Calculated properties

Task: estimate the PBEsol result for V2W (I4/mmm) (remark: without LO-TO splitting).
Answer: highest optical phonon frequency at Γ 282 cm-1

Q: What does PET-OMat-S (machine-learned potential) give for L12-ordered CrPt3 (+1.5% (001) biaxial strain) (remark: without LO-TO splitting)?
A: The highest optical phonon frequency at Γ is 197 cm-1.

Task: estimate the r2SCAN result for Sr4ZrPb3O12 (P-1) (+0.8% biaxial strain in the (010) plane) (remark: without LO-TO splitting).
Answer: highest optical phonon frequency at Γ 685 cm-1

Task: estimate the r2SCAN result for Cd3STe2 (P3m1) (remark: without LO-TO splitting).
Answer: highest optical phonon frequency at Γ 262 cm-1

Task: estimate the LDA result for AsCa4P2Rb (P4/mmm) (remark: without LO-TO splitting).
Answer: highest optical phonon frequency at Γ 291 cm-1

Task: estimate the MACE-MPA-0+D3(BJ) (machine-learned potential) result for Cu2InGaSe4 (I-42m) (remark: without LO-TO splitting).
Answer: highest optical phonon frequency at Γ 238 cm-1

Q: What does r2SCAN give for BiGaInP (P3m1) (remark: without LO-TO splitting)?
A: The highest optical phonon frequency at Γ is 320 cm-1.

Q: What does r2SCAN+D3(BJ) give for F6TiZn (Fm-3m) (remark: without LO-TO splitting)?
A: The highest optical phonon frequency at Γ is 688 cm-1.